First-principles data

Within r²SCAN, Na2BeF4 (P21/c) is found to have a formation energy of -3.25 eV/atom.
Within PBEsol, at 300 K with vibrations, YBe2 (Fd-3m) is found to have a PBEsol volume at 300 K including vibrational effects of 15.02 Å³/atom.
ZrCl3 (P6_3/mcm) was studied in rVV10, where its net magnetic moment μ equals 0.00 μB/atom.
Cd(IO3)2 (P3) was studied in r²SCAN, where its bulk modulus K equals 28 GPa.
Within r²SCAN, K2Ca3Si3O10 (C2/c) is found to have a net magnetic moment μ of 0.00 μB/atom.
Within r²SCAN, KAlS2 (Pna2_1) is found to have a net magnetic moment μ of 0.00 μB/atom.
TmIr3B2 (P6/mmm) was studied in r2SCAN, quasi-harmonic to first order, where its direction-averaged linear expansion coefficient αL(300 K) computed with the r2SCAN functional equals 9.4 ppm/K, its mean linear CTE (300–1000 K, r2SCAN) equals 10.3 ppm/K, its mode-averaged Grüneisen parameter at 300 K calculated with the r²SCAN functional equals 2.72 and its r2SCAN thermal pressure coefficient at 300 K equals 7.42 MPa/K.
CsHgBr3 (P3121) was studied in r2SCAN+rVV10 (remark: without LO-TO splitting), where its top zone-centre optical mode equals 214 cm-1.